Relaxed structures from a DFT study of Ta on Si's site at the 30° Shockley partial in Si (Fd-3m)

They can include metastable forms and reference structures, such as a clean host or a free molecule. Learned potentials proposed many of the starting structures, and made any amorphous part.

The defect in the perfect supercell (Si575Ta, charge -1, net moment 2 μB), relaxed in r2SCAN:
576
Lattice="20.0042 -18.8602 0 20.0042 18.8602 0 0 0 15.3993" pbc="T T T"
Si 20.005 -16.502 0
Si 22.226 -15.717 0
Si 15.559 -13.359 0.001
Si 22.227 -13.36 0.001
Si 17.781 -12.573 0
Si 24.448 -12.574 0
Si 11.113 -10.216 0
Si 17.782 -10.216 0
Si 24.45 -10.216 0.001
Si 13.336 -9.43 0
Si 20.004 -9.431 0
Si 26.671 -9.429 -0.001
Si 13.336 -7.073 -0.001
Si 20.002 -7.073 0
Si 26.645 -7.069 0.019
Si 8.891 -6.286 0
Si 15.558 -6.287 0
Si 22.224 -6.287 0
Si 28.859 -6.289 0.014
Si 8.891 -3.929 0
Si 15.559 -3.93 0
Si 22.227 -3.93 0
Si 28.896 -3.93 -0.001
Si 35.561 -3.931 -0.001
Si 4.444 -3.143 0
Si 11.114 -3.143 0
Si 17.782 -3.145 0
Si 24.45 -3.145 0
Si 31.108 -3.108 0.015
Si 4.445 -0.786 0
Si 11.114 -0.786 0
Si 17.782 -0.788 0
Si 24.451 -0.787 0
Si 31.105 -0.761 0.019
Si 37.787 -0.786 -0.001
Si 0 0 0.001
Si 6.668 -0.001 0
Si 13.336 0 0
Si 20.005 -0.001 0
Si 26.673 0 0
Si 33.339 0.001 -0.001
Si 6.668 2.356 0
Si 13.336 2.358 -0.001
Si 20.004 2.357 0
Si 26.672 2.357 0
Si 33.34 2.357 0
Si 8.89 3.142 0.001
Si 15.56 3.141 0
Si 22.227 3.143 0
Si 28.894 3.147 0
Si 35.563 3.145 0
Si 8.891 5.499 -0.001
Si 15.559 5.496 0
Si 22.226 5.501 -0.001
Si 28.894 5.503 -0.001
Si 11.113 6.291 0.001
Si 17.781 6.287 0
Si 24.449 6.287 0
Si 31.117 6.287 0
Si 11.114 8.646 -0.001
Si 17.78 8.645 -0.001
Si 24.449 8.645 0
Si 13.349 9.399 0.021
Si 20.003 9.431 0
Si 26.672 9.432 0
Si 20.008 11.789 -0.001
Si 26.673 11.789 0
Si 15.592 12.571 0.021
Si 22.229 12.573 0
Si 22.226 14.931 -0.001
Si 17.777 15.715 0.001
Si 13.402 11.74 0.101
Si 18.891 -15.718 1.925
Si 18.892 -13.361 1.925
Si 25.562 -13.359 1.925
Si 14.447 -12.572 1.925
Si 21.114 -12.575 1.925
Si 14.447 -10.216 1.925
Si 21.114 -10.217 1.926
Si 27.785 -10.214 1.923
Si 10.002 -9.429 1.924
Si 16.669 -9.43 1.925
Si 23.336 -9.431 1.926
Si 10.003 -7.072 1.924
Si 16.669 -7.073 1.925
Si 23.322 -7.073 1.933
Si 30.006 -7.072 1.92
Si 12.225 -6.287 1.924
Si 18.891 -6.289 1.925
Si 25.537 -6.287 1.936
Si 32.231 -6.289 1.948
Si 5.557 -3.928 1.924
Si 12.225 -3.929 1.924
Si 18.893 -3.932 1.924
Si 25.559 -3.929 1.927
Si 32.228 -3.93 1.92
Si 7.779 -3.143 1.925
Si 14.447 -3.144 1.924
Si 21.115 -3.145 1.925
Si 27.784 -3.144 1.921
Si 34.45 -3.146 1.923
Si 1.113 -0.786 1.925
Si 7.78 -0.786 1.925
Si 14.448 -0.787 1.924
Si 21.116 -0.787 1.924
Si 27.782 -0.785 1.927
Si 34.45 -0.788 1.923
Si 3.335 0.001 1.925
Si 10.002 -0.001 1.925
Si 16.671 -0.003 1.924
Si 23.339 -0.001 1.924
Si 29.998 0.022 1.936
Si 36.673 -0.002 1.924
Si 3.335 2.358 1.925
Si 10.003 2.356 1.925
Si 16.671 2.354 1.925
Si 23.338 2.357 1.924
Si 30 2.373 1.933
Si 36.673 2.356 1.925
Si 5.557 3.144 1.925
Si 12.225 3.142 1.926
Si 18.893 3.143 1.925
Si 25.561 3.144 1.924
Si 32.228 3.146 1.925
Si 12.226 5.498 1.925
Si 18.892 5.5 1.924
Si 25.561 5.501 1.924
Si 32.228 5.502 1.925
Si 7.78 6.288 1.924
Si 14.456 6.265 1.937
Si 21.115 6.287 1.924
Si 27.782 6.289 1.924
Si 14.456 8.613 1.936
Si 21.116 8.645 1.924
Si 27.783 8.646 1.924
Si 10.004 9.432 1.923
Si 16.671 9.429 1.926
Si 23.338 9.431 1.925
Si 16.702 11.79 1.936
Si 23.341 11.788 1.925
Si 18.916 12.573 1.937
Si 25.562 12.575 1.924
Si 18.895 14.931 1.925
Si 21.117 15.717 1.926
Si 20.004 -16.504 3.85
Si 22.226 -15.717 3.85
Si 15.557 -13.361 3.85
Si 22.227 -13.359 3.85
Si 17.78 -12.575 3.85
Si 24.45 -12.573 3.85
Si 11.113 -10.215 3.85
Si 24.45 -10.215 3.85
Si 13.335 -9.43 3.85
Si 26.673 -9.429 3.849
Si 13.334 -7.073 3.849
Si 26.669 -7.07 3.85
Si 8.893 -6.286 3.849
Si 15.556 -6.287 3.849
Si 28.896 -6.289 3.845
Si 8.892 -3.929 3.849
Si 15.558 -3.93 3.849
Si 28.896 -3.93 3.847
Si 35.561 -3.931 3.848
Si 11.114 -3.143 3.85
Si 17.781 -3.147 3.849
Si 31.12 -3.144 3.845
Si 4.447 -0.785 3.85
Si 11.114 -0.787 3.85
Si 17.783 -0.791 3.848
Si 31.114 -0.784 3.85
Si 37.785 -0.788 3.849
Si -0.001 -0.001 3.85
Si 6.669 0.001 3.85
Si 20.004 -0.001 3.849
Si 33.339 -0.001 3.849
Si 6.669 2.359 3.85
Si 20.005 2.356 3.849
Si 33.338 2.356 3.85
Si 8.892 3.145 3.85
Si 22.227 3.143 3.849
Si 35.561 3.142 3.85
Si 8.892 5.502 3.849
Si 22.227 5.501 3.849
Si 11.116 6.288 3.849
Si 24.449 6.288 3.849
Si 31.116 6.288 3.85
Si 11.114 8.646 3.848
Si 17.782 8.644 3.85
Si 24.45 8.645 3.849
Si 13.339 9.429 3.848
Si 26.672 9.433 3.848
Si 26.676 11.79 3.848
Si 15.56 12.571 3.848
Si 17.781 15.715 3.849
Si 17.78 -10.217 3.85
Si 20.002 -9.432 3.85
Si 19.996 -7.074 3.853
Si 22.215 -6.287 3.855
Si 22.225 -3.93 3.851
Si 4.447 -3.142 3.85
Si 24.448 -3.143 3.851
Si 24.448 -0.785 3.851
Si 13.337 -0.002 3.85
Si 26.671 0.001 3.851
Si 13.337 2.355 3.85
Si 26.671 2.359 3.851
Si 15.563 3.132 3.855
Si 28.89 3.155 3.855
Si 15.565 5.485 3.858
Si 28.891 5.509 3.853
Si 17.783 6.285 3.851
Si 20.007 9.429 3.851
Si 13.332 11.791 3.863
Si 20.02 11.787 3.857
Si 22.239 12.574 3.855
Si 22.23 14.932 3.85
Si 18.891 -15.718 5.775
Si 18.892 -13.361 5.775
Si 25.562 -13.358 5.775
Si 14.446 -12.574 5.775
Si 21.115 -12.574 5.775
Si 14.446 -10.217 5.775
Si 21.115 -10.217 5.775
Si 27.785 -10.213 5.774
Si 10.002 -9.428 5.775
Si 16.668 -9.431 5.775
Si 23.337 -9.43 5.775
Si 10.003 -7.072 5.775
Si 16.663 -7.074 5.775
Si 23.334 -7.072 5.775
Si 30.004 -7.07 5.774
Si 12.225 -6.287 5.775
Si 18.883 -6.288 5.775
Si 25.558 -6.287 5.775
Si 32.23 -6.288 5.774
Si 5.559 -3.928 5.775
Si 12.225 -3.93 5.775
Si 18.891 -3.931 5.775
Si 25.561 -3.929 5.775
Si 32.225 -3.929 5.774
Si 7.781 -3.142 5.775
Si 14.447 -3.145 5.775
Si 21.113 -3.144 5.775
Si 27.786 -3.146 5.774
Si 34.45 -3.146 5.774
Si 1.111 -0.786 5.774
Si 7.781 -0.785 5.775
Si 14.448 -0.789 5.775
Si 21.114 -0.786 5.774
Si 27.783 -0.787 5.774
Si 34.449 -0.788 5.774
Si 3.334 0 5.775
Si 10.004 0.001 5.775
Si 16.674 -0.01 5.775
Si 23.336 0.001 5.774
Si 30.005 0.002 5.774
Si 36.672 -0.002 5.774
Si 16.676 2.344 5.775
Si 3.335 2.358 5.775
Si 10.004 2.358 5.775
Si 23.337 2.358 5.774
Si 30.003 2.36 5.774
Si 36.673 2.356 5.774
Si 5.557 3.144 5.775
Si 12.226 3.144 5.775
Si 18.895 3.141 5.775
Si 25.559 3.146 5.774
Si 32.227 3.143 5.774
Si 12.226 5.501 5.775
Si 18.896 5.498 5.775
Si 25.559 5.503 5.774
Si 32.227 5.501 5.774
Si 7.781 6.289 5.775
Si 14.45 6.284 5.775
Si 21.118 6.285 5.774
Si 27.78 6.296 5.774
Si 14.447 8.644 5.774
Si 21.119 8.643 5.774
Si 27.782 8.651 5.774
Si 10.004 9.432 5.774
Si 16.67 9.43 5.774
Si 23.341 9.43 5.774
Si 16.67 11.789 5.774
Si 23.353 11.788 5.774
Si 18.896 12.572 5.774
Si 25.571 12.575 5.775
Si 18.893 14.93 5.774
Si 21.116 15.716 5.774
Si 20.004 -16.504 7.7
Si 22.226 -15.717 7.7
Si 15.557 -13.361 7.699
Si 22.227 -13.359 7.699
Si 17.78 -12.575 7.699
Si 24.45 -12.573 7.7
Si 11.113 -10.215 7.699
Si 17.78 -10.217 7.699
Si 24.45 -10.215 7.699
Si 13.335 -9.43 7.7
Si 20.002 -9.432 7.699
Si 26.673 -9.429 7.7
Si 13.334 -7.073 7.7
Si 19.996 -7.074 7.696
Si 26.669 -7.071 7.699
Si 8.893 -6.286 7.701
Si 15.556 -6.287 7.701
Si 22.215 -6.287 7.694
Si 28.895 -6.289 7.704
Si 8.892 -3.929 7.7
Si 15.558 -3.93 7.7
Si 22.225 -3.93 7.698
Si 28.896 -3.93 7.702
Si 35.561 -3.931 7.701
Si 4.447 -3.142 7.699
Si 11.114 -3.143 7.7
Si 17.782 -3.147 7.701
Si 24.448 -3.143 7.698
Si 31.12 -3.143 7.704
Si 4.447 -0.785 7.699
Si 11.114 -0.787 7.699
Si 17.783 -0.791 7.701
Si 24.448 -0.785 7.698
Si 31.114 -0.784 7.699
Si 37.785 -0.788 7.7
Si -0.001 -0.001 7.699
Si 6.669 0.001 7.699
Si 13.337 -0.002 7.699
Si 20.004 -0.001 7.7
Si 26.671 0.001 7.698
Si 33.339 -0.001 7.7
Si 6.669 2.359 7.7
Si 13.337 2.355 7.699
Si 20.005 2.356 7.7
Si 26.671 2.359 7.698
Si 33.338 2.356 7.699
Si 8.892 3.145 7.7
Si 15.563 3.132 7.695
Si 22.227 3.143 7.7
Si 35.561 3.142 7.7
Si 28.89 3.155 7.694
Si 8.892 5.503 7.7
Si 15.565 5.485 7.692
Si 22.227 5.501 7.7
Si 28.891 5.509 7.696
Si 11.116 6.288 7.7
Si 17.783 6.285 7.698
Si 24.449 6.288 7.7
Si 31.116 6.288 7.699
Si 11.114 8.646 7.701
Si 17.782 8.644 7.699
Si 24.451 8.645 7.7
Si 13.339 9.429 7.701
Si 20.006 9.429 7.698
Si 26.672 9.433 7.701
Si 13.332 11.791 7.685
Si 20.021 11.787 7.691
Si 26.676 11.79 7.702
Si 15.56 12.571 7.701
Si 22.239 12.574 7.694
Si 22.23 14.932 7.699
Si 17.781 15.715 7.7
Si 18.891 -15.718 9.624
Si 18.892 -13.361 9.624
Si 25.562 -13.359 9.624
Si 14.447 -12.572 9.624
Si 21.114 -12.575 9.624
Si 14.447 -10.216 9.624
Si 21.114 -10.217 9.624
Si 27.785 -10.214 9.626
Si 10.002 -9.429 9.625
Si 16.669 -9.43 9.624
Si 23.336 -9.431 9.624
Si 10.003 -7.072 9.626
Si 16.669 -7.073 9.625
Si 23.322 -7.073 9.617
Si 30.006 -7.072 9.629
Si 12.225 -6.287 9.625
Si 18.891 -6.289 9.625
Si 25.537 -6.287 9.613
Si 32.231 -6.289 9.6
Si 5.557 -3.928 9.625
Si 12.225 -3.929 9.625
Si 18.893 -3.932 9.625
Si 25.559 -3.929 9.622
Si 32.228 -3.93 9.629
Si 7.779 -3.143 9.624
Si 14.447 -3.144 9.625
Si 21.115 -3.145 9.624
Si 27.784 -3.144 9.628
Si 34.45 -3.146 9.626
Si 1.113 -0.786 9.624
Si 7.78 -0.786 9.624
Si 14.448 -0.787 9.625
Si 21.116 -0.787 9.625
Si 27.782 -0.785 9.622
Si 34.45 -0.788 9.626
Si 3.335 0.001 9.624
Si 10.002 -0.001 9.624
Si 16.671 -0.003 9.625
Si 23.339 -0.001 9.625
Si 29.998 0.022 9.613
Si 36.673 -0.002 9.625
Si 3.335 2.358 9.624
Si 10.003 2.356 9.624
Si 16.671 2.354 9.624
Si 23.338 2.357 9.625
Si 30 2.373 9.617
Si 36.673 2.356 9.624
Si 5.557 3.144 9.624
Si 12.225 3.142 9.624
Si 18.893 3.143 9.624
Si 25.561 3.144 9.624
Si 32.228 3.146 9.624
Si 12.226 5.498 9.625
Si 18.892 5.5 9.625
Si 25.561 5.501 9.625
Si 32.228 5.502 9.624
Si 7.78 6.288 9.625
Si 14.456 6.265 9.613
Si 21.115 6.287 9.625
Si 27.782 6.289 9.625
Si 14.455 8.613 9.613
Si 21.116 8.645 9.625
Si 27.783 8.646 9.625
Si 10.004 9.432 9.627
Si 16.671 9.43 9.623
Si 23.338 9.431 9.624
Si 16.702 11.79 9.613
Si 23.341 11.788 9.624
Si 18.916 12.572 9.612
Si 25.562 12.575 9.625
Si 18.895 14.931 9.624
Si 21.117 15.717 9.623
Si 13.402 11.741 11.448
Si 20.005 -16.502 11.549
Si 22.226 -15.717 11.549
Si 15.559 -13.359 11.549
Si 22.227 -13.36 11.549
Si 17.781 -12.573 11.549
Si 24.448 -12.574 11.549
Si 11.113 -10.216 11.549
Si 17.782 -10.216 11.549
Si 24.45 -10.216 11.549
Si 13.336 -9.43 11.549
Si 20.004 -9.431 11.549
Si 13.336 -7.073 11.55
Si 20.002 -7.073 11.55
Si 26.645 -7.069 11.53
Si 8.891 -6.286 11.55
Si 15.558 -6.287 11.55
Si 22.224 -6.287 11.549
Si 28.859 -6.289 11.534
Si 8.891 -3.929 11.549
Si 15.559 -3.93 11.55
Si 22.227 -3.93 11.549
Si 4.444 -3.143 11.549
Si 11.114 -3.143 11.55
Si 17.782 -3.145 11.549
Si 24.45 -3.145 11.549
Si 31.108 -3.109 11.534
Si 4.445 -0.786 11.549
Si 11.114 -0.786 11.549
Si 17.782 -0.788 11.549
Si 24.451 -0.787 11.549
Si 31.105 -0.762 11.53
Si 37.787 -0.786 11.55
Si 0 0 11.548
Si 6.668 -0.001 11.549
Si 13.336 0 11.55
Si 20.005 -0.001 11.549
Si 26.673 0 11.549
Si 6.668 2.356 11.549
Si 13.336 2.358 11.55
Si 20.004 2.357 11.549
Si 26.672 2.357 11.549
Si 33.34 2.357 11.549
Si 8.89 3.142 11.549
Si 15.56 3.14 11.549
Si 22.227 3.143 11.549
Si 28.894 3.147 11.549
Si 35.563 3.145 11.549
Si 15.559 5.496 11.549
Si 22.226 5.501 11.549
Si 28.894 5.503 11.549
Si 11.113 6.29 11.548
Si 17.781 6.287 11.549
Si 24.449 6.287 11.549
Si 31.117 6.287 11.549
Si 17.78 8.645 11.55
Si 24.449 8.645 11.549
Si 13.349 9.399 11.528
Si 20.003 9.431 11.549
Si 26.672 9.432 11.549
Si 20.008 11.789 11.549
Si 26.673 11.789 11.549
Si 15.592 12.571 11.528
Si 22.229 12.573 11.549
Si 22.226 14.931 11.55
Si 17.777 15.715 11.548
Si 26.671 -9.429 11.55
Si 28.896 -3.93 11.55
Si 35.561 -3.931 11.55
Si 33.339 0.001 11.55
Si 8.891 5.499 11.55
Si 11.114 8.646 11.55
Si 18.899 -15.708 13.474
Si 18.897 -13.353 13.474
Si 25.551 -13.373 13.474
Si 14.447 -12.574 13.474
Si 21.118 -12.57 13.474
Si 14.447 -10.217 13.474
Si 21.118 -10.214 13.474
Si 27.77 -10.245 13.474
Si 10.002 -9.429 13.474
Si 16.67 -9.431 13.474
Si 23.34 -9.428 13.474
Si 10.002 -7.072 13.474
Si 16.669 -7.073 13.474
Si 23.338 -7.071 13.474
Si 29.881 -7.116 13.474
Si 12.225 -6.287 13.474
Si 18.891 -6.288 13.474
Si 25.56 -6.287 13.474
Ta 32.229 -6.286 13.474
Si 5.557 -3.928 13.474
Si 12.225 -3.929 13.474
Si 18.893 -3.931 13.474
Si 25.563 -3.93 13.474
Si 32.227 -3.796 13.474
Si 7.779 -3.143 13.474
Si 14.448 -3.144 13.474
Si 21.116 -3.144 13.474
Si 27.786 -3.145 13.474
Si 34.469 -3.111 13.474
Si 1.109 -0.789 13.474
Si 7.78 -0.785 13.474
Si 14.448 -0.787 13.474
Si 21.116 -0.787 13.474
Si 27.785 -0.787 13.474
Si 34.474 -0.763 13.474
Si 3.33 -0.004 13.474
Si 10.002 0.001 13.474
Si 16.671 -0.003 13.474
Si 23.339 -0.001 13.474
Si 30.007 0.002 13.474
Si 36.688 0.02 13.474
Si 3.329 2.351 13.474
Si 10.003 2.358 13.474
Si 16.671 2.354 13.474
Si 23.338 2.357 13.474
Si 30.005 2.359 13.474
Si 36.683 2.371 13.474
Si 5.55 3.134 13.474
Si 12.225 3.147 13.474
Si 18.893 3.143 13.474
Si 25.561 3.144 13.474
Si 32.228 3.143 13.474
Si 12.225 5.504 13.474
Si 18.892 5.501 13.474
Si 25.56 5.501 13.474
Si 32.228 5.5 13.474
Si 7.765 6.267 13.474
Si 14.449 6.289 13.474
Si 21.115 6.287 13.474
Si 27.782 6.29 13.474
Si 14.447 8.644 13.474
Si 21.115 8.645 13.474
Si 27.783 8.646 13.474
Si 9.977 9.403 13.474
Si 16.668 9.431 13.474
Si 23.338 9.431 13.474
Si 16.669 11.787 13.474
Si 23.341 11.788 13.474
Si 18.89 12.57 13.474
Si 25.562 12.575 13.474
Si 18.888 14.928 13.474
Si 21.111 15.714 13.474
